Simulation summary

The scandium-vacancy pair (Sc<sub>Hf</sub>–Vac<sub>O</sub>) in monoclinic HfO<sub>2</sub> (charge 0, spin 1/2, on the O site with 3 Hf at a mean 2.08 Å, about C1 symmetry, nucleus: Hf with 6 O at 2.04 to 2.22 Å, 3.43 Å from the atom with the most spin) was studied in DD-PBE0 on HSE06 geometries (remark: hardly checked against measurements for such a metal; the orbital term is left out, and may be large; the isotropic part lacks core polarization), where its isotropic ¹⁷⁷Hf hyperfine coupling a equals 83.4 MHz and its axial ¹⁷⁷Hf hyperfine coupling b (A∥ = a + 2b) equals 9.87 MHz.